Calculated properties

Q: What does HSE06 hybrid DFT give for a (100)-oriented Fe₄Co₃Pd surface (I4/mmm) (3.8 Å thick film)?
A: The computed band gap is 0.00 eV.

Task: estimate the r2SCAN meta-GGA result for a (10-10)-oriented Zr₃N surface (R-3c) (8.1 Å thick film).
Answer: mean distance to the nearest neighbour 2.163 Å, distance between the film's outermost nuclei 6.624 Å and shortest distance between two atoms 2.020 Å

Task: estimate the rigid-ion Morse (force field) result for a (001)-oriented ordered Sn₀.₅Ge₀.₅O₂ surface (Pmmm) (9.8 Å thick film).
Answer: surface energy 1.92 J/m²

Task: estimate the r2SCAN meta-GGA result for a neutral silver-site vacancy (V_Ag) in KAg₃CdC₆N₆ (P312) (supercell of 34 atoms).
Answer: computed widest gap near the Fermi level 2.349 eV and computed gap between filled and empty levels 0.271 eV

Task: estimate the HSE06+D3(BJ) result for RhSb₃Se₄S₄ (C2/m).
Answer: density of states within about 0.4 eV of the Fermi level 0.307 states/eV per atom

Task: estimate the r²SCAN+rVV10 result for Ca₂Ag₃AlSn₄ (P-4m2).
Answer: density of states within about 0.4 eV of the Fermi level 0.203 states/eV per atom

Task: estimate the GGA-PBEsol result for ordered Cu₂Si₀.₅Ge₀.₅Te₃ (Cm).
Answer: longitudinal speed of sound in a polycrystal 3.916 km/s, transverse speed of sound in a polycrystal 2.007 km/s and elastic Debye temperature 226.6 K

Q: What does PET-MAD-S 1.6 (machine-learned potential) give for a neutral tungsten-on-niobium antisite defect (W_Nb) in Ta₂NbW₅ (Pmm2) (32-atom simulation cell, with respect to the elemental phases)?
A: The formation energy is 0.14 eV.

Task: estimate the mBEEF result for a neutral scandium-site vacancy (V_Sc) (9-fold site) in Sc₃IrGa₃ (C2/m) (42-atom simulation cell, with respect to the elemental phases) (remark: doubtful: it includes the strain energy of another functional's geometry).
Answer: formation energy 3.39 eV

Task: estimate the HSE06 hybrid DFT result for the (11-20) surface of RbHS (R3m) (10.3 Å film).
Answer: computed smallest direct gap 3.916 eV

Q: What does GGA-PBEsol give for a (100)-oriented VCr₈ surface (I4/mmm) (4.2 Å thick film) (remark: doubtful: the cells may be in different spin or electronic states, so their differences needn't come from the stated change)?
A: The density of states within about 0.2 eV of the Fermi level is 1.185 states/eV per atom.

Q: What does HISS give for the (001) surface of FeCo2 (C2/m) (4.0 Å film)?
A: The density of states within about 0.2 eV of the Fermi level is 0.291 states/eV per atom, the spin polarisation near the Fermi level is -24.42 % and the largest spin moment on one atom is 3.291 μB.

Q: What does AM05 give for Sc2IrNi3 (R-3m)?
A: The density of states within about 0.4 eV of the Fermi level is 0.903 states/eV per atom.

Q: What does GGA-PBEsol give for V₃SiC (Pnma)?
A: The volume is 11.2 Å³ per atom.

Task: estimate the rev-vdW-DF2 result for the (100) surface of Cs2TcBr4I2 (I4/mmm) (3.9 Å film).
Answer: work function 5.31 eV

Task: estimate the N12 result for a (110)-cut slab of TiRh₈ (~11 Å thick ({100} of the parent cubic lattice), outermost Rh replaced by Ru).
Answer: work function 4.53 eV

Q: What does r2SCAN meta-GGA give for Al substituting for Zn in Mo3Zn (Pm-3n) (1 in 8)?
A: The substitution energy is -1.27 eV.

Task: estimate the r²SCAN+SOC result for a mercury atom occupying a silver lattice site (Hg_Ag) in Mg₃La₄Ag (P4/mmm) (1 out of 4).
Answer: density of states within about 0.4 eV of the Fermi level 0.996 states/eV per atom

Task: estimate the HSE06+D3(BJ) result for Si substituting for As (site 1 of 5) in As5Te7I (P1) (1 in 10).
Answer: computed widest gap near the Fermi level 0.226 eV and computed gap between filled and empty levels 0.000 eV

Task: estimate the HSE06 hybrid DFT result for an aluminum atom occupying a silicon lattice site (Al_Si) in Ca₃SiO₅ (P6₃mc) (1 out of 4).
Answer: computed widest gap near the Fermi level 4.040 eV and computed gap between filled and empty levels 0.000 eV

Task: estimate the GGA-PBEsol result for a (110)-oriented HfZr₂Zn₃ surface (P4/mmm) (11.6 Å thick film).
Answer: surface energy 1.95 J/m²

Task: estimate the HSE06 hybrid DFT result for KHSeO3 (P-1).
Answer: computed band gap 5.85 eV

Task: estimate the HSE06 hybrid DFT result for the (100) surface of Mg2AuGaSe4 (I-42m) (11.9 Å film).
Answer: computed band gap 2.15 eV

Task: estimate the optPBE-vdW result for a tungsten atom occupying an arsenic lattice site (W_As) in Cu₃AsS₄ (P-43m) (1 out of 4).
Answer: substitution energy -1.29 eV

Q: What does HSE06 hybrid DFT give for a (11-20)-oriented Cd₃S₂Te surface (P3m1) (8.5 Å thick film)?
A: The computed smallest direct gap is 2.211 eV.

Q: What does MACE-MPA-0 (machine-learned potential) give for Mo substituting for Ti (next to 12 Nb and 2 Ti) in Ti3Nb13 (Amm2) (1 in 6)?
A: The substitution energy is -0.42 eV.

Q: What does r2SCAN meta-GGA give for Mg substituting for Ga (next to 4 Sb) in Ga3AlAsSb3 (Pmm2) (1 in 12)?
A: The computed widest gap near the Fermi level is 0.385 eV and the computed gap between filled and empty levels is 0.000 eV.

Q: What does r2SCAN meta-GGA give for a copper atom occupying a zinc lattice site (Cu_Zn) in Y₃ZnN (Pnma) (1 out of 8) (remark: doubtful: the average over energy may be far from the value at the Fermi level itself, and can even change the other way)?
A: The density of states within about 0.4 eV of the Fermi level is 0.372 states/eV per atom.

Q: What does MACE-MPA-0 (machine-learned potential) give for Ca₃Ni₇Si₂ (R-3m)?
A: The elastic constant C44 is 41.08 GPa, the Poisson's ratio (Hill average) is 0.293, the longitudinal speed of sound in a polycrystal is 5.162 km/s, the transverse speed of sound in a polycrystal is 2.791 km/s and the elastic Debye temperature is 376.2 K.

Task: estimate the SevenNet-l3i5 (machine-learned potential) result for MgRhCuSn (F-43m).
Answer: elastic constant C11 103.1 GPa, elastic constant C12 112.5 GPa and elastic constant C44 36.26 GPa

Q: What does GGA-PBEsol give for the (110) surface of DyCd (Pm-3m) (10.5 Å film)?
A: The magnetic moment is 2.31 μB per atom.

Q: What does HSE06 hybrid DFT give for GaFe₃N₄ (P-43m) (remark: doubtful: a missing or small moment may come from starting with too little spin, or none)?
A: The computed band gap is 0.00 eV.